Computed values

amorphous phase of In-Ga-Zn-O with 3:2:1 cation stoichiometry, metal atom (of those within 4 Å) whose 1s level changes most at an O vacancy (charge +2) by r2SCAN ΔSCF (remark: not checked against measurements; a learned potential made the glass; some sites aren't minima in HSE06; some sites include a lasting rearrangement of the glass) -> 1σ of the In 3d CLS (N = 18 sites with In as that atom) 0.17 eV
amorphous oxide of In and Ga in the atomic ratio 3:1, nearest metal to an H on metal at an O vacancy holding one H (charge +1) by LAK ΔSCF on r2SCAN geometries (remark: not checked against measurements; a learned potential made the glass; some sites include a lasting rearrangement of the glass) -> 1σ of the In 3d CLS (N = 14 sites with In as that atom) 0.20 eV